MnSnO₃ (R3̄) (lattice fixed to that of MgSnO₃) was studied in HSE06 hybrid DFT (remark: without LO-TO splitting), where its highest zone-center phonon equals 685 cm-1.